Calculations on Cu6ZnSn (P2_1/m, No. 11) with r²SCAN yield an atomic volume of 13 Å3/atom.